Q: What does PBEsol give for CuZnO2 (I41/amd)?
A: The density of states within about 0.2 eV of the Fermi level is 0.530 states/eV per atom, the spin polarisation near the Fermi level is -13.81 % and the largest spin moment on one atom is 0.326 μB.

Task: estimate the HSE06 result for B2 RuAl (Pm-3m) (+1.5% shear strain between [001] and [110]).
Answer: density of states within about 0.2 eV of the Fermi level 0.626 states/eV per atom, mean Fermi velocity 6.742 10⁵ m/s, energy relative to the unstrained cell 1.366 meV/atom and shear stress 2.174 GPa

Q: What does PBEsol+SOC give for the Co-Pt compound Co₃Pt₂ (P-3m1) ((0001) biaxial strain, ε = -1.5%)?
A: The density of states within about 0.2 eV of the Fermi level is 0.924 states/eV per atom, the largest spin moment on one atom is 1.798 μB and the largest orbital moment on one atom, in size is 0.093 μB.

Task: estimate the MS2 result for the V-Mo compound V₇Mo₂ (C2/m) (at p = 6 GPa).
Answer: density of states within about 0.2 eV of the Fermi level 1.342 states/eV per atom